Simulation summary

1. strontium molybdate (101) on a zinc oxide (10-10) substrate, coincidence cell 2: r²SCAN+rVV10 work of separation 0.943 J/m², shortest distance across 2.01 Å, interface dipole -1.57 eV
2. gallium arsenide (110) on a lanthanum oxyfluoride (100) substrate: r²SCAN+rVV10 work of separation 1.33 J/m², shortest distance across 1.92 Å, interface dipole 2.62 eV
3. Pm-3m ScPt3(110) on Fd-3m CoCr2O4(110), fit 2: r²SCAN+rVV10 (remark: this method failed a lab check: work of separation) work of separation 2.00 J/m²
4. titanium aluminide (101) on a gold(111) substrate: r²SCAN+rVV10 work of separation 3.58 J/m², shortest distance across 2.70 Å, contact potential -0.744 eV
5. potassium arsenide (0001) on a tin dioxide (101) substrate: r²SCAN+rVV10 work of separation 1.06 J/m², shortest distance across 2.59 Å, interface dipole -3.38 eV
6. cubic strontium zirconate (100) on an InGaP2(100) [zincblende (110)] substrate, coincidence cell 3: r²SCAN+rVV10 work of separation 0.969 J/m², shortest distance across 2.22 Å, interface dipole -1.85 eV
7. yttrium oxide (110) on a hafnium triselenide (001) substrate: r²SCAN+rVV10 work of separation 0.455 J/m², shortest distance across 3.08 Å, interface dipole -0.312 eV
8. R-3m Ba3V2O8(0001) on Cmcm Ta3N5(110): r²SCAN+rVV10 work of separation 0.923 J/m², shortest distance across 2.08 Å, interface dipole -3.65 eV